Q: What does GFN1-xTB (tight binding) give for an atomically thin sheet of Ti₂SSe₃ (in-plane uniaxial ε = +1.5%, ⊥ shortest lattice translation)?
A: The density of states within about 0.2 eV of the Fermi level is 0.400 states/eV per atom, the energy relative to the unstrained cell is 0.792 meV/atom and the uniaxial stress, positive in tension is 0.528 N/m.

Task: estimate the DFT (PBEsol) result for Ni₇Fe (Cmmm) (uniaxial [001] strain of -2.4%).
Answer: density of states within about 0.2 eV of the Fermi level 1.245 states/eV per atom, spin polarisation near the Fermi level -73.00 %, largest spin moment on one atom 2.730 μB, energy relative to the unstrained cell 6.207 meV/atom and uniaxial stress, positive in tension -8.102 GPa

Task: estimate the DFT (PBEsol) result for ScGe₂BiO₆ (Amm2).
Answer: density of states within about 0.2 eV of the Fermi level 0.467 states/eV per atom

Q: What does RPBE give for RhCo (P4/mmm) (at 6 GPa)?
A: The density of states within about 0.2 eV of the Fermi level is 1.253 states/eV per atom, the spin polarisation near the Fermi level is -30.12 % and the largest spin moment on one atom is 1.766 μB.

Task: estimate the DFT (PBEsol) result for fcc Ti.
Answer: density of states within about 0.2 eV of the Fermi level 1.654 states/eV per atom, mean Fermi velocity 3.579 10⁵ m/s, shear modulus (Hill average) 35.38 GPa, Young's modulus (Hill average) 96.42 GPa, elastic constant C11 139.0 GPa and elastic constant C12 105.9 GPa
Measurements on Ti (P63/mmc) find a Young's modulus of 120 GPa (polycrystal, 99.4 wt.% purity). Measurements on Ti (phase not stated) find a shear modulus of 44 GPa (listed as C44 of isotropic polycrystal).

Task: estimate the DFT (PBEsol) result for PdCo₃ (C2/m) (ISPIN = 1).
Answer: density of states within about 0.2 eV of the Fermi level 2.494 states/eV per atom and mean Fermi velocity 1.956 10⁵ m/s

Task: estimate the DFT (r2SCAN) result for Mo₃Ta₃N₄ (P4mm) (uniaxial [110] strain of +0.5%).
Answer: density of states within about 0.2 eV of the Fermi level 0.309 states/eV per atom, energy relative to the unstrained cell 0.559 meV/atom and uniaxial stress, positive in tension 3.055 GPa

Q: What does DFT (PBEsol) give for CrCo₂CuO₄ (C2/m)?
A: The density of states within about 0.2 eV of the Fermi level is 0.244 states/eV per atom, the spin polarisation near the Fermi level is 15.38 % and the largest spin moment on one atom is 3.291 μB.